According to ωB97M-V/SMD//B3LYP-D4 with no outer waters, the aqueous equilibrium [AuCl(H2O)] + Cl⁻ ⇌ [AuCl2]⁻ + H2O (remark: this method missed its lab check; the method's mean absolute error on like measurements is 8.1 log units) has a log10 of the binding constant at 25 °C of 14.1 and a standard Gibbs energy of reaction at 25 °C of -80.6 kJ/mol.
At the LC-ωPBE-D3(BJ)/SMD//B3LYP-D4 with no outer waters level, the aqueous equilibrium [FeCl4]⁻ + Cl⁻ + H2O ⇌ [FeCl5(H2O)]²⁻ (remark: the same calculation in ωB97M-V/SMD missed its lab check; the method's mean absolute error on like measurements is 8.8 log units) shows a log10 of the binding constant at 25 °C of -8.1.
According to PBE0-D3(BJ)/SMD//B3LYP-D4 with no outer waters, the displacement of 3 H2O from aqueous [Ru(H2O)6]³⁺ by one C3H5NO2S²⁻ ion to form [Ru(C3H5NO2S)(H2O)3]⁺ (ligand, in any protonation state: L-cysteinate) (remark: the same calculation in ωB97M-V/SMD missed its lab check; the method's mean absolute error on like measurements is 8.8 log units) has a log10 of the binding constant at 25 °C of 65.0.
According to PBE0-D3(BJ)/SMD//B3LYP-D4 with 12 explicit outer waters, the ligand exchange reaction [Ru(H2O)6]³⁺ + NO3⁻ → [Ru(NO3)(H2O)5]²⁺ + H2O in water (ligand, in any protonation state: nitrate) (remark: the same calculation in ωB97M-V/SMD missed its lab check; the method's mean absolute error on like measurements is 2.2 log units) has a log10 of the binding constant at 25 °C of 2.3.
According to ωB97M-V/C-PCM//B3LYP-D4 with no outer waters, [Au(H2O)2]⁺(aq) + C2H4NO2⁻(aq) ⇌ [Au(C2H4NO2)(H2O)](aq) + H2O (ligand, in any protonation state: glycinate) (remark: the same calculation in ωB97M-V/SMD missed its lab check) has a log10 of the binding constant at 25 °C of 18.0.
According to ωB97M-V/SMD//B3LYP-D4 with no outer waters, the aqueous equilibrium [Co(H2O)6]²⁺ + C2F3O2⁻ ⇌ [Co(C2F3O2)(H2O)5]⁺ + H2O (ligand, in any protonation state: trifluoroacetate) (remark: this method missed its lab check; the method's mean absolute error on like measurements is 8.1 log units) has a log10 of the binding constant at 25 °C of 2.5 and a standard Gibbs energy of reaction at 25 °C of -14.0 kJ/mol.
According to r²SCAN-D4/SMD//B3LYP-D4 with 12 explicit outer waters, the aqueous equilibrium [Ni(H2O)6]²⁺ + C2H4O7P2⁴⁻ ⇌ [Ni(C2H4O7P2)(H2O)4]²⁻ + 2 H2O (ligand, in any protonation state: 1-hydroxyethane-1,1-diphosphonate) (remark: the same calculation in ωB97M-V/SMD missed its lab check; the method's mean absolute error on like measurements is 1.9 log units) has a log10 of the binding constant at 25 °C of 13.5.
At the ωB97M-V/SMD//B3LYP-D4 with no outer waters level, the displacement of 2 H2O from aqueous [In(H2O)6]³⁺ by one C4H4O6²⁻ ion to form [In(C4H4O6)(H2O)4]⁺ (ligand, in any protonation state: L-tartrate) (remark: this method missed its lab check; the method's mean absolute error on like measurements is 8.1 log units) shows a log10 of the binding constant at 25 °C of 14.6 and a standard Gibbs energy of reaction at 25 °C of -83.4 kJ/mol.
According to r²SCAN-D4/SMD//B3LYP-D4 with 12 explicit outer waters, the displacement of one H2O from [Ni(H2O)6]²⁺(aq) by CH3S⁻(aq) to form [Ni(CH3S)(H2O)5]⁺(aq) (ligand, in any protonation state: methanethiolate) (remark: the same calculation in ωB97M-V/SMD missed its lab check; the method's mean absolute error on like measurements is 1.9 log units; a structure keeps a stray imaginary mode) has a log10 of the binding constant at 25 °C of 7.3.
According to ωB97M-V/C-PCM//B3LYP-D4 with no outer waters, the ligand substitution reaction [Ru(H2O)6]³⁺ + C3H3NS → [Ru(C3H3NS)(H2O)5]³⁺ + H2O in water (ligand, in any protonation state: thiazole) (remark: the same calculation in ωB97M-V/SMD missed its lab check) has a log10 of the binding constant at 25 °C of 10.8.
According to PBE0-D3(BJ)/SMD//B3LYP-D4 with no outer waters, the aqueous equilibrium [Ni(C3H4N2)(H2O)5]²⁺ + C3H4N2 ⇌ [Ni(C3H4N2)2(H2O)4]²⁺ + H2O (ligand, in any protonation state: pyrazole) (remark: the same calculation in ωB97M-V/SMD missed its lab check; the method's mean absolute error on like measurements is 8.8 log units) has a log10 of the binding constant at 25 °C of 2.6.
According to ωB97M-V/SMD//B3LYP-D4 with 12 explicit outer waters, [Cu(H2O)4]⁺ + Br⁻ ⇌ [CuBr(H2O)3] + H2O in water (remark: this method missed its lab check; the method's mean absolute error on like measurements is 1.8 log units) has a log10 of the binding constant at 25 °C of 4.2 and a standard Gibbs energy of reaction at 25 °C of -23.9 kJ/mol.